Computed values

With r²SCAN, we obtain for ZnS in P63mc, no. 186 (wurtzite structure, in tension along [10-10], other stresses relaxed) a minimum eigenvalue of the acoustic tensor at 15% tensile strain of 11.8 GPa.